Simulation summary

In experiments on BN (phase not stated), the static permittivity is 7.1 (298 K, from infrared measurement).
Task: estimate the DFT (r2SCAN) result for w-BN in P63mc.
Answer: static dielectric constant 7

Q: What does DFT (LDA) give for HfZr2S6 in P-3m1 (-3.6% biaxial strain in the (10-10) plane, other dimensions held)?
A: The ⟨dNN⟩ is 2.481 angstrom, the minimum first-shell coordination distance d_min of Hf is 2.466 angstrom and the maximum distance from Hf to its first-shell neighbors is 2.700 angstrom.